| crystal | system | functional | remark | result |
|---|---|---|---|---|
| the gas-phase reaction AsCl2(NEt2) → AsCl2 + NEt2 | - | a collision-limit estimate on ωB97M-V//PBE0-D3(BJ) | not checked against measurements | upper bound on log10(k∞/s⁻¹) at 200 °C -7.1; upper bound on log10(k∞/s⁻¹) at 300 °C -2.5; upper bound on log10(k∞/s⁻¹) at 400 °C 0.8 |
| gas-phase reaction SiH3(CF3) → SiH3 + CF3 | - | CCSD(T)//PBE0-D3(BJ) | - | reaction enthalpy for bond cleavage at 298 K 354.3 kJ mol⁻¹ |
| gaseous SiF3OCHO | - | ωB97X-D3(BJ) | - | total dipole moment 2.16 D |
| reaction Ru(dmbd)* + O* → Ru(CH3C(CH)C(CH2)CH3)* + OH* on Ru(10-15) | dmbd: 2,3-dimethylbutadiene | r²SCAN+rVV10//rev-vdW-DF2 | this method puts whole depositions too far uphill | energy of reaction with all species adsorbed separately 0.31 eV |